crystal, system, theory, remark, result
"bare Ru(0001) versus hydroxylated monoclinic ZrO2(-111), with 4.5 bridging OH per nm²", "initial uptake of bis(ethylcyclopentadienyl)ruthenium after the inhibitor bis(dimethylamino)dimethylsilane (100 Pa; a layer with a one-molecule gap in each cell wherever it stays), precursor at 10 Pa", transition-state theory on optB88-vdW//r2SCAN+rVV10 (no better than guessing on published processes), "r2SCAN+rVV10 missed its lab check on sticking probabilities; first steps on ideal surfaces, not a film's selectivity; the limits are for a further step that takes 1 s or no time; this approach missed its lab check on selectivity; uptake on Ru(0001) may be too high; uptake on ZrO2 may be too low", lower limit of log10 of the uptake rate on Ru(0001) over that on ZrO2 (150 °C) 0.0; upper limit of log10 of the uptake rate on Ru(0001) over that on ZrO2 (150 °C) 20.6
low-density a-InGaZnO4 model with ρ = 5.24 g·cm⁻³, "In atom (bonded to 4 O; to 5 O without the defect; 1.73 Å from the defect) at an O vacancy holding one H (charge -1; as H on metal; the missing O was bonded to 1 In and 2 Zn; nearest metals In at 1.7 Å, Zn at 1.8 Å, Zn at 1.9 Å, Zn at 2.5 Å and Zn at 3.2 Å)", LAK on r2SCAN geometries, "such values missed their lab check, which had only other elements; a learned potential made the glass; metals trap two of the electrons, and in HSE06 such forms are almost never as stable as charge +1", quadrupole coupling C_Q of ¹¹⁵In 336 MHz
gas-phase dissociation ZnMeF⁻ → ZnF + CH3⁻, -, ωB97M-V//ωB97X-D3(BJ), not checked against measurements; the ion is at best metastable; a dipole-bound anion wouldn't show in this basis, dissociation energy at 0 K 3.17 eV
"aqueous cleavage of the Si-C bond of Si(OH)3-CH2NH2 (a cluster model of a low-k film, as made or after a plasma) by F⁻", "explicit solvation by 3 further H2O, 1 mol dm⁻³ etchant, by an associative mechanism", ωB97M-V/SMD//B3LYP-D4, this method missed its lab check; the change with temperature is unreliable, "Gibbs energy barrier at 80 °C (largest rise from the reactants or any minimum reached first) 123.0 kJ/mol; log10 of the Eyring rate per bond in s⁻¹ (80 °C, 1 mol/L of etchant) -5.3"
gaseous Sb(NH2), name: amidoantimony, B2GP-PLYP-D3(BJ)//ωB97X-D3(BJ), not checked against measurements; a ground state's spin is unsure, vertical ionization energy 7.48 eV; adiabatic ionization energy 7.27 eV; vertical electron affinity 0.81 eV; adiabatic electron affinity 0.89 eV
ferroelectric orthorhombic HfO2, interstitial Ru atom (Ru(i)), r²SCAN, the spin is unsure; a lower state may be missing, unpaired electrons (charge +5) 3; unpaired electrons (charge +4) 2; unpaired electrons (charge +3) 1; unpaired electrons (charge +2) 0.0; unpaired electrons (charge 0) 0.0; unpaired electrons (charge -2) 0.0
polar orthorhombic HfO2 with Sn substituting for 25% of the cations, "no applied stress, random alloy modelled by one Hf24Sn8O64 SQS, single-domain, axis convention: 1 the longest axis, 3 parallel to P on the fluorite-referenced branch", GGA-PBEsol, not checked against measurements, elastic constant C11 194 GPa; elastic constant C22 360 GPa; elastic constant C33 343 GPa; elastic constant C23 103 GPa; elastic constant C13 26 GPa; elastic constant C12 80 GPa
"S adsorbed on clean Mo(100), coverage 2.5 nm⁻²", lateral cell area of 0.79 nm², rev-vdW-DF2//r2SCAN+rVV10, r2SCAN+rVV10 missed its lab check on level shifts; r2SCAN+rVV10's magnetism here may be an artefact, work function 4.29 eV; change in work function from the unmodified surface -0.07 eV